Computed values

| Formula | Symmetry | Functional | ΔH_f [eV per atom] |
|---|---|---|---|
| tetragonal AuCu₂Ag | P4/mmm, #123 | PBEsol | 0.00 |